PBE+D3(BJ) predicts that TaNb3Te8 (space group P2/m) has a mean distance from the Te site to its 3 nearest neighbours of 2.790 Å. PBE+D3(BJ) gives Pt3Te8V (space group P2/m) a mean distance from the Te site to its 3 nearest neighbours of 2.706 Å. rVV10 predicts that Ge7SnTe8 (space group Cm) has a mean distance from the Te site to its 3 nearest neighbours of 2.921 Å. rev-vdW-DF2 predicts that TaMoTe4 (space group Pm) has a mean distance from the Te site to its 3 nearest neighbours of 2.766 Å. r²SCAN+D3(BJ) gives GaIn3Te4 (space group Pm) a mean distance from the Te site to its 3 nearest neighbours of 2.804 Å.